Calculated properties

* δ-SrSiO3: PBE0 static dielectric constant 8.2; vs measured: SrSiO3 (C2/c): static permittivity = 7 (approximate value)
* Zr2TaC2 [C2/c, no. 15]: r²SCAN width of the photon-energy range with indefinite permittivity 0.00 eV, C*_ab 4, lightness index L* 73, a* (+ red, − green) 2, yellowness (b*) 3.8, lowest of the three principal plasma energies 3.01 eV
* ZrSnO4 [Cmmm, no. 65]: r²SCAN lattice thermal conductivity along the most conductive direction at 300 K (BTE, r2SCAN) 39.23 W/(m·K)
* MnGaGeO5 [Pnnm, no. 58]: r²SCAN+U calculated band gap 2.08 eV
* Sc6Sn2O [Fm-3m, no. 225]: r²SCAN magnetic moment per atom 0.50 Bohr magnetons per atom
* InV2O5 [Cmcm], (110) surface: r²SCAN work function Φ 4.11 eV
* AgIn2AsTe2 [I-4m2, no. 119], temperature: 300, mass of: As, mass: 124.1: Boltzmann equation in r²SCAN+rVV10, with As's mass set to 124.1 κ_l,avg (300 K, BTE, r2SCAN, mass of one element modified) 2.06 W/(m·K), lattice thermal conductivity along the most conductive direction at 300 K (BTE, r2SCAN, atomic mass of one element changed) 2.40 W/(m·K), minimum over directions of the lattice thermal conductivity κ_l at 300 K from r2SCAN Boltzmann transport with mass substitution on one element 1.37 W/(m·K), ratio of κ_ph along the most conductive direction to that along the least conductive at 300 K with one element assigned a different mass (Boltzmann transport, r²SCAN meta-GGA) 1.76, r2SCAN BTE isotope-pure κ_ph at T = 300 K, averaged over directions, with one element assigned a different mass 2.07 W/(m·K), average phonon linewidth-to-frequency ratio at 300 K from the r2SCAN Boltzmann transport equation with the mass of one element modified 3.94 %
* CoGeS [P21/c]: r²SCAN incompressibility 139 GPa